First-principles data

At the PBEsol level, a neutral In monovacancy (V_In) in Ni₃InSnS₂ (space group R3̄m) (28-site supercell) shows a density of states within about 0.4 eV of the Fermi level of 0.480 states/eV per atom.
At the HSE06 level, a neutral Te monovacancy (V_Te) (site 2 of 5) in ordered Mg₀.₄Cd₀.₆Te (space group Cm) (vs. pure elements, 30 atoms/cell) (remark: doubtful: it includes the strain energy of another functional's geometry) shows a defect formation energy of 3.52 eV.